DFT results

Sc5O7 in P-1, (12-1) surface by DFT-r2SCAN => work function Φ 1.5 eV
Ru3PdGa4 in P4/mmm, No. 123, (110) facet by DFT-r2SCAN => work function Φ 4.8 eV
BaPd2InSn in P4/nmm, No. 129, (103) facet by DFT-r2SCAN => work function Φ 3.4 eV
Ni2GaAs in P21/c, No. 14, (011) facet, spin polarization neglected by DFT-r2SCAN => work function Φ 4.7 eV
Mg2Pt in I4/mcm, No. 140, (211) facet by DFT-r2SCAN => work function Φ 3.9 eV
Pt2HfSi in Cmcm, No. 63, (130) facet by DFT-r2SCAN => work function Φ 4.7 eV
TiHg in P4/mmm, No. 123, (110) facet by DFT-r2SCAN => work function Φ 4.1 eV
Sc2Ti3Si4 in Pnma, (021) surface by DFT-r2SCAN => work function Φ 4.0 eV
FeCoB in Fmmm, No. 69, (130) facet by DFT-r2SCAN => work function Φ 4.8 eV
YPt2Si in Pnma, (101) surface by DFT-r2SCAN => work function Φ 3.0 eV
Sm2Ru5Ga9 in I4/mmm, (101) surface by DFT-r2SCAN => work function Φ 4.2 eV
mu-Mo6Fe7, (20-25) facet by DFT-r2SCAN => work function Φ 4.4 eV
Ti3SbN in Imma, No. 74, (031) facet by DFT-r2SCAN => work function Φ 4.0 eV
MnFeGa in P63/mmc, (11-24) surface by DFT-r2SCAN => work function Φ 4.3 eV
Au5Tl in P6/mmm, (21-30) surface by DFT-r2SCAN => work function Φ 4.3 eV
YCuAl in P-62m, No. 189, (10-10) facet by DFT-r2SCAN => work function Φ 3.1 eV